Relaxed structures from a DFT study of the reaction AsH3(g) + CH3* → AsH2* + CH4(g) (exchange with a surface group; the molecule's H atom bonds to the surface group's C atom, and the rest of the molecule stays on the surface) at a surface Ga atom on otherwise clean GaP(001)-2×4 with mixed dimers

They can include metastable forms and reference structures, such as a clean host or a free molecule. Learned potentials proposed many of the starting structures, and made any amorphous part.

A slab (CGa50H28P50), relaxed in r2SCAN+rVV10 with the first 56 atoms held:
129
Lattice="15.3776 0 0 0 15.3776 0 0 0 27.5" pbc="T T F"
H 0.835 0 6
H 3.01 0 6
H 6.854 0 6
H 8.524 0 6
H 10.698 0 6
H 14.543 0 6
H 3.01 3.844 6
H 4.679 3.844 6
H 6.854 3.844 6
H 10.698 3.844 6
H 12.368 3.844 6
H 14.543 3.844 6
H 0.835 7.689 6
H 3.01 7.689 6
H 6.854 7.689 6
H 8.524 7.689 6
H 10.698 7.689 6
H 14.543 7.689 6
H 3.01 11.533 6
H 4.679 11.533 6
H 6.854 11.533 6
H 10.698 11.533 6
H 12.368 11.533 6
H 14.543 11.533 6
P 1.922 0 6.929
P 5.767 0 6.929
P 9.611 0 6.929
P 13.455 0 6.929
P 1.922 3.844 6.929
P 5.767 3.844 6.929
P 9.611 3.844 6.929
P 13.455 3.844 6.929
P 1.922 7.689 6.929
P 5.767 7.689 6.929
P 9.611 7.689 6.929
P 13.455 7.689 6.929
P 1.922 11.533 6.929
P 5.767 11.533 6.929
P 9.611 11.533 6.929
P 13.455 11.533 6.929
Ga 1.922 1.922 8.288
Ga 5.767 1.922 8.288
Ga 9.611 1.922 8.288
Ga 13.455 1.922 8.288
Ga 1.922 5.767 8.288
Ga 5.767 5.767 8.288
Ga 9.611 5.767 8.288
Ga 13.455 5.767 8.288
Ga 1.922 9.611 8.288
Ga 5.767 9.611 8.288
Ga 9.611 9.611 8.288
Ga 13.455 9.611 8.288
Ga 1.922 13.455 8.288
Ga 5.767 13.455 8.288
Ga 9.611 13.455 8.288
Ga 13.455 13.455 8.288
P 3.849 1.915 9.618
P 11.561 1.912 9.617
P 7.705 1.975 9.622
P 7.705 5.722 9.599
P 3.85 5.772 9.625
P 11.561 5.774 9.625
P 3.85 9.594 9.622
P 11.561 9.591 9.621
P 7.705 9.661 9.625
P 7.705 13.411 9.6
P 3.849 13.466 9.624
P 11.562 13.469 9.624
P 0.021 1.959 9.731
P 0.021 5.734 9.742
P 0.02 9.641 9.73
P 0.021 13.426 9.739
Ga 3.903 0.008 10.948
Ga 7.734 7.678 10.888
Ga 7.734 15.37 10.882
Ga 11.657 0.01 10.954
Ga 3.909 3.837 10.995
Ga 11.532 3.837 10.99
Ga 7.765 3.865 11.023
Ga 3.915 7.684 10.958
Ga 11.645 7.683 10.963
Ga 3.914 11.526 10.978
Ga 11.526 11.527 10.972
Ga 7.765 11.553 11.019
Ga 0.042 0.01 11.12
Ga 0.042 7.695 11.126
Ga 0.081 3.84 11.207
Ga 0.081 11.526 11.183
P 5.844 7.625 12.233
P 9.668 7.627 12.192
P 5.835 15.34 12.223
P 9.677 15.343 12.182
P 5.857 3.886 12.364
P 9.63 3.888 12.399
P 5.854 11.579 12.357
P 9.632 11.58 12.393
P 2.058 0.039 12.506
P 13.391 3.829 12.53
P 2.062 7.681 12.511
P 13.401 11.515 12.517
P 13.457 0.039 12.553
P 2.093 3.831 12.581
P 13.452 7.68 12.557
P 2.082 11.516 12.569
Ga 3.117 13.498 13.404
Ga 12.382 13.487 13.401
Ga 3.248 1.91 13.529
Ga 12.248 1.92 13.53
Ga 3.202 5.779 13.468
Ga 12.298 5.766 13.466
Ga 3.181 9.566 13.472
Ga 12.318 9.576 13.472
Ga 9.565 1.849 13.601
Ga 5.928 1.865 13.606
Ga 5.786 9.547 13.564
Ga 9.711 9.532 13.559
Ga 5.775 5.823 13.836
Ga 9.725 5.846 13.83
Ga 5.624 13.515 13.796
Ga 9.875 13.537 13.788
Ga 7.747 14.495 14.715
P 7.749 8.959 14.866
P 7.749 1.452 15.101
Ga 7.751 6.462 15.28
H 7.763 9.691 16.08
C 7.754 6.213 17.238
H 7.754 5.144 17.459
H 6.867 6.661 17.687
H 8.642 6.661 17.684

A slab (AsCGa50H31P50), relaxed in r2SCAN+rVV10 with the first 56 atoms held:
133
Lattice="15.3776 0 0 0 15.3776 0 0 0 27.5" pbc="T T F"
H 0.835 0 6
H 3.01 0 6
H 6.854 0 6
H 8.524 0 6
H 10.698 0 6
H 14.543 0 6
H 3.01 3.844 6
H 4.679 3.844 6
H 6.854 3.844 6
H 10.698 3.844 6
H 12.368 3.844 6
H 14.543 3.844 6
H 0.835 7.689 6
H 3.01 7.689 6
H 6.854 7.689 6
H 8.524 7.689 6
H 10.698 7.689 6
H 14.543 7.689 6
H 3.01 11.533 6
H 4.679 11.533 6
H 6.854 11.533 6
H 10.698 11.533 6
H 12.368 11.533 6
H 14.543 11.533 6
P 1.922 0 6.929
P 5.767 0 6.929
P 9.611 0 6.929
P 13.455 0 6.929
P 1.922 3.844 6.929
P 5.767 3.844 6.929
P 9.611 3.844 6.929
P 13.455 3.844 6.929
P 1.922 7.689 6.929
P 5.767 7.689 6.929
P 9.611 7.689 6.929
P 13.455 7.689 6.929
P 1.922 11.533 6.929
P 5.767 11.533 6.929
P 9.611 11.533 6.929
P 13.455 11.533 6.929
Ga 1.922 1.922 8.288
Ga 5.767 1.922 8.288
Ga 9.611 1.922 8.288
Ga 13.455 1.922 8.288
Ga 1.922 5.767 8.288
Ga 5.767 5.767 8.288
Ga 9.611 5.767 8.288
Ga 13.455 5.767 8.288
Ga 1.922 9.611 8.288
Ga 5.767 9.611 8.288
Ga 9.611 9.611 8.288
Ga 13.455 9.611 8.288
Ga 1.922 13.455 8.288
Ga 5.767 13.455 8.288
Ga 9.611 13.455 8.288
Ga 13.455 13.455 8.288
P 3.85 1.916 9.619
P 11.561 1.913 9.617
P 7.705 1.975 9.623
P 7.706 5.725 9.601
P 3.85 5.774 9.628
P 11.559 5.771 9.619
P 3.849 9.594 9.623
P 11.561 9.592 9.62
P 7.706 9.661 9.626
P 7.705 13.409 9.601
P 3.849 13.465 9.626
P 11.561 13.471 9.619
P 0.022 1.959 9.731
P 0.022 5.735 9.743
P 0.021 9.641 9.731
P 0.021 13.426 9.74
Ga 3.905 0.009 10.949
Ga 7.744 7.68 10.894
Ga 7.736 15.369 10.881
Ga 11.657 0.009 10.95
Ga 3.912 3.838 10.997
Ga 11.532 3.838 10.985
Ga 7.767 3.867 11.022
Ga 3.917 7.686 10.963
Ga 11.643 7.68 10.954
Ga 3.917 11.524 10.982
Ga 11.526 11.529 10.966
Ga 7.774 11.551 11.022
Ga 0.043 0.011 11.118
Ga 0.04 7.695 11.128
Ga 0.083 3.84 11.206
Ga 0.08 11.527 11.185
P 5.849 7.626 12.235
P 9.678 7.632 12.195
P 5.837 15.34 12.223
P 9.679 15.342 12.182
P 5.86 3.888 12.366
P 9.633 3.888 12.399
P 5.86 11.58 12.359
P 9.642 11.572 12.393
P 2.058 0.04 12.507
P 13.457 0.041 12.55
P 13.392 3.829 12.525
P 2.062 7.686 12.522
P 13.436 7.677 12.533
P 13.388 11.52 12.497
P 2.095 3.832 12.582
P 2.083 11.513 12.578
Ga 3.12 13.499 13.402
Ga 12.387 13.488 13.397
Ga 3.251 1.911 13.53
Ga 12.25 1.921 13.525
Ga 3.208 5.779 13.469
Ga 12.306 5.767 13.462
Ga 3.207 9.566 13.481
Ga 9.569 1.849 13.6
Ga 5.932 1.866 13.606
Ga 5.825 9.548 13.564
Ga 9.794 9.53 13.569
Ga 12.399 9.582 13.592
Ga 5.785 5.825 13.84
Ga 9.732 5.847 13.824
Ga 5.627 13.516 13.798
Ga 9.878 13.531 13.78
Ga 7.754 14.493 14.711
P 7.793 8.965 14.859
H 0.259 9.623 14.889
P 7.753 1.45 15.101
Ga 7.767 6.476 15.277
As 14.251 9.592 15.48
H 7.778 9.68 16.082
H 14.469 8.421 16.405
H 14.458 10.68 16.505
C 7.756 6.225 17.236
H 7.751 5.157 17.459
H 6.868 6.677 17.679
H 8.642 6.672 17.689

A slab (AsCGa50H31P50), relaxed in r2SCAN+rVV10 with the first 56 atoms held:
133
Lattice="15.3776 0 0 0 15.3776 0 0 0 27.5" pbc="T T F"
H 0.835 0 6
H 3.01 0 6
H 6.854 0 6
H 8.524 0 6
H 10.698 0 6
H 14.543 0 6
H 3.01 3.844 6
H 4.679 3.844 6
H 6.854 3.844 6
H 10.698 3.844 6
H 12.368 3.844 6
H 14.543 3.844 6
H 0.835 7.689 6
H 3.01 7.689 6
H 6.854 7.689 6
H 8.524 7.689 6
H 10.698 7.689 6
H 14.543 7.689 6
H 3.01 11.533 6
H 4.679 11.533 6
H 6.854 11.533 6
H 10.698 11.533 6
H 12.368 11.533 6
H 14.543 11.533 6
P 1.922 0 6.929
P 5.767 0 6.929
P 9.611 0 6.929
P 13.455 0 6.929
P 1.922 3.844 6.929
P 5.767 3.844 6.929
P 9.611 3.844 6.929
P 13.455 3.844 6.929
P 1.922 7.689 6.929
P 5.767 7.689 6.929
P 9.611 7.689 6.929
P 13.455 7.689 6.929
P 1.922 11.533 6.929
P 5.767 11.533 6.929
P 9.611 11.533 6.929
P 13.455 11.533 6.929
Ga 1.922 1.922 8.288
Ga 5.767 1.922 8.288
Ga 9.611 1.922 8.288
Ga 13.455 1.922 8.288
Ga 1.922 5.767 8.288
Ga 5.767 5.767 8.288
Ga 9.611 5.767 8.288
Ga 13.455 5.767 8.288
Ga 1.922 9.611 8.288
Ga 5.767 9.611 8.288
Ga 9.611 9.611 8.288
Ga 13.455 9.611 8.288
Ga 1.922 13.455 8.288
Ga 5.767 13.455 8.288
Ga 9.611 13.455 8.288
Ga 13.455 13.455 8.288
P 3.85 1.917 9.618
P 11.561 1.913 9.617
P 7.706 1.974 9.623
P 7.705 5.724 9.601
P 3.85 5.774 9.628
P 11.559 5.772 9.619
P 3.849 9.595 9.624
P 11.561 9.591 9.62
P 7.706 9.66 9.626
P 7.705 13.409 9.601
P 3.849 13.465 9.626
P 11.561 13.471 9.619
P 0.022 1.959 9.731
P 0.022 5.736 9.743
P 0.022 9.641 9.732
P 0.021 13.426 9.74
Ga 3.905 0.01 10.949
Ga 7.744 7.679 10.894
Ga 7.736 15.369 10.882
Ga 11.657 0.009 10.95
Ga 3.912 3.838 10.997
Ga 11.532 3.838 10.986
Ga 7.768 3.866 11.023
Ga 3.917 7.686 10.962
Ga 11.643 7.68 10.955
Ga 3.915 11.525 10.983
Ga 11.525 11.53 10.966
Ga 7.774 11.551 11.022
Ga 0.043 0.011 11.118
Ga 0.039 7.695 11.129
Ga 0.083 3.84 11.206
Ga 0.078 11.527 11.187
P 5.849 7.625 12.235
P 9.678 7.631 12.195
P 5.837 15.339 12.223
P 9.679 15.342 12.183
P 5.86 3.888 12.367
P 9.633 3.888 12.399
P 5.859 11.58 12.358
P 9.642 11.572 12.393
P 2.058 0.041 12.506
P 13.458 0.041 12.55
P 13.392 3.83 12.526
P 2.062 7.685 12.522
P 13.436 7.677 12.535
P 13.387 11.52 12.497
P 2.095 3.833 12.583
P 2.081 11.514 12.581
Ga 3.122 13.501 13.4
Ga 12.388 13.489 13.4
Ga 3.252 1.911 13.529
Ga 12.249 1.921 13.524
Ga 3.21 5.779 13.47
Ga 12.305 5.766 13.463
Ga 3.207 9.567 13.477
Ga 9.568 1.849 13.6
Ga 5.934 1.865 13.606
Ga 5.823 9.549 13.563
Ga 9.793 9.53 13.569
Ga 12.396 9.579 13.591
Ga 5.786 5.825 13.841
Ga 9.732 5.847 13.827
Ga 5.629 13.515 13.798
Ga 9.877 13.531 13.781
Ga 7.755 14.49 14.712
P 7.792 8.965 14.858
H 0.238 9.676 14.926
P 7.754 1.449 15.102
Ga 7.767 6.477 15.277
As 14.223 9.647 15.495
H 7.779 9.679 16.083
H 14.448 8.537 16.49
H 14.392 10.796 16.458
C 7.771 6.235 17.238
H 7.768 5.168 17.467
H 6.886 6.69 17.686
H 8.661 6.684 17.68

A slab (AsCGa50H31P50), relaxed in r2SCAN+rVV10 with the first 56 atoms held:
133
Lattice="15.3776 0 0 0 15.3776 0 0 0 27.5" pbc="T T F"
H 0.835 0 6
H 3.01 0 6
H 6.854 0 6
H 8.524 0 6
H 10.698 0 6
H 14.543 0 6
H 3.01 3.844 6
H 4.679 3.844 6
H 6.854 3.844 6
H 10.698 3.844 6
H 12.368 3.844 6
H 14.543 3.844 6
H 0.835 7.689 6
H 3.01 7.689 6
H 6.854 7.689 6
H 8.524 7.689 6
H 10.698 7.689 6
H 14.543 7.689 6
H 3.01 11.533 6
H 4.679 11.533 6
H 6.854 11.533 6
H 10.698 11.533 6
H 12.368 11.533 6
H 14.543 11.533 6
P 1.922 0 6.929
P 5.767 0 6.929
P 9.611 0 6.929
P 13.455 0 6.929
P 1.922 3.844 6.929
P 5.767 3.844 6.929
P 9.611 3.844 6.929
P 13.455 3.844 6.929
P 1.922 7.689 6.929
P 5.767 7.689 6.929
P 9.611 7.689 6.929
P 13.455 7.689 6.929
P 1.922 11.533 6.929
P 5.767 11.533 6.929
P 9.611 11.533 6.929
P 13.455 11.533 6.929
Ga 1.922 1.922 8.288
Ga 5.767 1.922 8.288
Ga 9.611 1.922 8.288
Ga 13.455 1.922 8.288
Ga 1.922 5.767 8.288
Ga 5.767 5.767 8.288
Ga 9.611 5.767 8.288
Ga 13.455 5.767 8.288
Ga 1.922 9.611 8.288
Ga 5.767 9.611 8.288
Ga 9.611 9.611 8.288
Ga 13.455 9.611 8.288
Ga 1.922 13.455 8.288
Ga 5.767 13.455 8.288
Ga 9.611 13.455 8.288
Ga 13.455 13.455 8.288
P 3.851 1.915 9.616
P 11.561 1.913 9.618
P 7.705 1.975 9.624
P 7.704 5.722 9.6
P 3.85 5.772 9.623
P 11.561 5.774 9.626
P 3.852 9.595 9.619
P 11.561 9.591 9.623
P 7.705 9.659 9.627
P 7.704 13.411 9.601
P 3.849 13.466 9.623
P 11.562 13.469 9.625
P 0.02 1.958 9.731
P 0.02 5.734 9.743
P 0.02 9.64 9.73
P 0.02 13.426 9.739
Ga 3.904 0.009 10.946
Ga 7.729 7.676 10.892
Ga 7.734 15.37 10.883
Ga 11.656 0.01 10.955
Ga 3.907 3.837 10.992
Ga 11.531 3.837 10.991
Ga 7.76 3.867 11.026
Ga 3.911 7.685 10.953
Ga 11.644 7.683 10.965
Ga 3.914 11.526 10.976
Ga 11.525 11.527 10.974
Ga 7.763 11.552 11.02
Ga 0.041 0.01 11.12
Ga 0.042 7.694 11.128
Ga 0.082 3.839 11.208
Ga 0.08 11.526 11.183
P 5.836 7.622 12.234
P 9.666 7.625 12.195
P 5.834 15.34 12.223
P 9.677 15.342 12.183
P 5.85 3.89 12.367
P 9.628 3.888 12.4
P 5.852 11.578 12.357
P 9.63 11.58 12.394
P 2.057 0.04 12.504
P 13.39 3.831 12.533
P 2.068 7.684 12.496
P 13.4 11.515 12.519
P 13.456 0.039 12.554
P 2.099 3.827 12.567
P 13.452 7.679 12.562
P 2.082 11.519 12.564
Ga 3.116 13.5 13.402
Ga 12.382 13.487 13.403
Ga 3.246 1.909 13.526
Ga 12.247 1.92 13.531
Ga 3.152 5.782 13.522
Ga 12.29 5.766 13.473
Ga 3.174 9.567 13.469
Ga 12.316 9.576 13.474
Ga 9.563 1.848 13.602
Ga 5.927 1.866 13.605
Ga 5.779 9.546 13.563
Ga 9.707 9.531 13.56
Ga 5.753 5.824 13.84
Ga 9.711 5.844 13.834
Ga 5.622 13.514 13.796
Ga 9.874 13.537 13.79
H 0.126 5.734 14.517
Ga 7.744 14.492 14.715
P 7.742 8.959 14.866
P 7.747 1.452 15.101
Ga 7.732 6.463 15.281
H 2.118 5.641 15.453
As 0.654 5.736 15.941
H 0.726 7.253 15.949
H 7.756 9.69 16.08
C 7.745 6.224 17.241
H 7.752 5.157 17.47
H 6.857 6.671 17.689
H 8.632 6.681 17.681

A slab (AsGa50H27P50), relaxed in r2SCAN+rVV10 with the first 56 atoms held:
128
Lattice="15.3776 0 0 0 15.3776 0 0 0 27.5" pbc="T T F"
H 0.835 0 6
H 3.01 0 6
H 6.854 0 6
H 8.524 0 6
H 10.698 0 6
H 14.543 0 6
H 3.01 3.844 6
H 4.679 3.844 6
H 6.854 3.844 6
H 10.698 3.844 6
H 12.368 3.844 6
H 14.543 3.844 6
H 0.835 7.689 6
H 3.01 7.689 6
H 6.854 7.689 6
H 8.524 7.689 6
H 10.698 7.689 6
H 14.543 7.689 6
H 3.01 11.533 6
H 4.679 11.533 6
H 6.854 11.533 6
H 10.698 11.533 6
H 12.368 11.533 6
H 14.543 11.533 6
P 1.922 0 6.929
P 5.767 0 6.929
P 9.611 0 6.929
P 13.455 0 6.929
P 1.922 3.844 6.929
P 5.767 3.844 6.929
P 9.611 3.844 6.929
P 13.455 3.844 6.929
P 1.922 7.689 6.929
P 5.767 7.689 6.929
P 9.611 7.689 6.929
P 13.455 7.689 6.929
P 1.922 11.533 6.929
P 5.767 11.533 6.929
P 9.611 11.533 6.929
P 13.455 11.533 6.929
Ga 1.922 1.922 8.288
Ga 5.767 1.922 8.288
Ga 9.611 1.922 8.288
Ga 13.455 1.922 8.288
Ga 1.922 5.767 8.288
Ga 5.767 5.767 8.288
Ga 9.611 5.767 8.288
Ga 13.455 5.767 8.288
Ga 1.922 9.611 8.288
Ga 5.767 9.611 8.288
Ga 9.611 9.611 8.288
Ga 13.455 9.611 8.288
Ga 1.922 13.455 8.288
Ga 5.767 13.455 8.288
Ga 9.611 13.455 8.288
Ga 13.455 13.455 8.288
P 3.85 1.909 9.615
P 11.561 1.901 9.611
P 7.705 1.973 9.632
P 3.856 5.732 9.649
P 7.706 5.711 9.607
P 11.56 5.768 9.623
P 3.853 9.607 9.627
P 11.561 9.589 9.62
P 7.705 9.672 9.626
P 7.702 13.432 9.611
P 3.858 13.518 9.647
P 11.564 13.459 9.613
P 0.016 1.951 9.727
P 0.012 5.746 9.715
P 0.018 9.644 9.723
P 0.009 13.399 9.707
Ga 7.705 0.005 10.929
Ga 3.918 7.674 10.932
Ga 7.73 7.68 10.863
Ga 11.655 15.37 10.943
Ga 3.887 0.072 11.035
Ga 11.529 3.823 10.974
Ga 7.748 3.857 11.046
Ga 11.645 7.679 10.951
Ga 11.531 11.527 10.965
Ga 3.917 11.564 10.971
Ga 7.755 11.569 11.021
Ga 3.889 3.762 11.061
Ga 0.041 7.697 11.093
Ga 0.066 15.334 11.084
Ga 0.109 3.873 11.166
Ga 0.089 11.524 11.175
P 9.659 7.633 12.185
P 5.853 7.652 12.232
P 9.692 15.323 12.179
P 5.833 0.057 12.315
P 5.858 3.821 12.411
P 9.644 3.831 12.395
P 5.85 11.627 12.369
P 9.636 11.578 12.378
P 1.99 0.043 12.468
P 13.477 0.01 12.512
P 13.417 3.817 12.49
P 2.044 7.718 12.484
P 13.461 7.693 12.546
P 13.408 11.522 12.508
P 2.033 3.786 12.555
P 2.078 11.534 12.558
Ga 3.009 5.748 13.368
Ga 12.395 5.75 13.407
Ga 3.148 9.599 13.447
Ga 3.064 13.547 13.403
Ga 12.379 13.492 13.407
Ga 12.341 1.889 13.491
Ga 9.754 9.547 13.546
Ga 5.729 9.594 13.548
Ga 12.342 9.596 13.46
Ga 9.741 1.796 13.645
Ga 5.508 5.782 13.739
Ga 9.886 5.792 13.749
Ga 6.121 1.891 13.819
Ga 9.875 13.52 13.789
Ga 5.595 13.574 13.822
H 3.492 1.223 14.16
Ga 1.342 1.903 14.198
Ga 7.686 6.52 14.703
P 7.737 9 14.81
Ga 7.776 14.488 14.754
P 8.007 1.43 15.182
As 4.108 2.115 15.259
H 4.327 0.882 16.122
H 7.765 9.47 16.145
